* LiBiSiO4 (Pnma): r²SCAN calculated Kane energy at the minimum direct band gap 0.00 eV